hexagonal Nb₄SSe₃ [P-6m2], at 5 GPa; vdW-DF-cx (remark: doubtful: the average over energy may be far from the value at the Fermi level itself, and can even change the other way); DOS near EF (about ±0.2 eV): 0.526 states/eV per atom
rhombohedral CSc₃ [R-3m]; LDA; DOS near EF (about ±0.2 eV): 1.155 states/eV per atom; average vF: 1.545 10⁵ m/s
tetragonal GaRu₂W [P4/mmm]; WC; DOS near EF (about ±0.2 eV): 0.632 states/eV per atom; average vF: 4.714 10⁵ m/s
tetragonal Ag₂Al₂La [I4/mmm], +3% uniaxial strain along [110]; vdW-DF3-opt2; DOS near EF (about ±0.2 eV): 0.571 states/eV per atom; total energy per atom referenced to zero strain: 3.561 meV/atom; tension-positive uniaxial stress: 1.802 GPa